DFT results

Compound	Space group	Case	Method	Remark	Magnetic moment per atom [μ_B/atom]	experiment
ScNb2Ni2O9	Cmc21	-	PBE+U	-	0.2	-
face-centered cubic nickel	-	-	WC	-	0.6	saturation moment per atom = 0.604 μB (extrapolated to 0 K)
Fe2CoNi	Fm-3m	external pressure of 6 GPa	rVV10	-	1.9	-
RuWO5	I4mm	-	LDA	-	0.0	-
Sn5ZrMn4O15	Cmm2	-	r2SCAN	-	0.6	-
BaFe2TiO6	P4/mmm	-	PBEsol	doubtful	0.5	-
VW2NbS8	P3m1	-	vdW-DF2	-	0.1	-
MnCoAgSn	F-43m	uniaxial strain ε = +1.6% along [111]	LDA	-	1.0	-
Fe7CoPdNi5	P4mm	(001) plane strained biaxially by -0.5%	vdW-DF-C09	-	1.6	-
iron distannide	Fmmm	uniaxial strain ε = -1% along [001]	PBE	-	0.0	-
CeFeSi	P4/nmm	-	r2SCAN+rVV10	-	0.1	-
MnZn3	P63/mmc	uniaxial strain ε = +1% along [1-100]	PBEsol	-	0.7	-
LiCo4PBi2	P4/mmm	-	PBE	doubtful	0.0	-
La2FeAlO6	Pmmm	-	vdW-DF-C09	-	0.2	-
LaMnCu	Imma	-	AM05	not the ground state	0.9	-
EuZn2CSe	P3m1	(0001) plane strained biaxially by -3%	PBE	-	1.4	-
Gd2Zn17	R-3m	-	PBEsol	-	0.7	-
iron(III) phosphate-II	-	(001) in-plane biaxial strain of +2%, no out-of-plane cell relaxation	PBEsol	-	0.8	-
Be12Cr	I4/mmm	keeping the Be12Ta lattice	PBE	-	0.1	unstrained Be12Cr (Mn12Th type, I4/mmm): saturation moment per atom = 0.023 μB
nickel monoxide	-	freestanding sheet, keeping the CuO lattice	HSE06	-	0.5	-
CrV4TaO12	Cmmm	-	r2SCAN	-	0.4	-
Li3Fe3MnO8	R-3m	-	PBE+U	-	0.8	-
NaMnInF6	P321	-	PBE+U	-	0.6	-
Co4B3	C2/c	external pressure of 2.5 GPa	r2SCAN	-	0.5	-
HfVSe4	Cmmm	-	r2SCAN	-	0.2	-
Gd2FeGa8	P4/mmm	-	PBE+U	-	0.0	-
SmLa	Pm-3m	-	PBEsol	-	3.4	-
CrZrF6	Fm-3m	-	PBEsol	-	0.5	-
VCl2	C2/m	-3% biaxial strain in the (001) plane, other dimensions held	PBE+D3(BJ)	-	0.0	-
MgCu3O4	Amm2	-	LDA+U	-	0.4	-
Cr3NaN	P-4m2	-	PBEsol	-	0.0	-
FeRu	Fd-3m	-	r2SCAN	not the ground state	1.2	-